Calculated properties

Yttrium replacing tantalum in AlTa2C in #194 was studied in PBEsol on r²SCAN geometries (remark: not checked against measurements), where its solution energy (against bulk Y and bulk Ta) equals 0.82 eV. Within r²SCAN on r²SCAN+rVV10 geometries, one Kr atom in amorphous Al3O3N (at one cell's lowest site, centred 2.11 Å from the nearest atom of the undisturbed glass, closest contact Kr to O 2.55 Å) (remark: not checked against measurements; a learned potential made the glass) is found to have a solution energy (from the free gas, negative if bound) of 3.18 eV.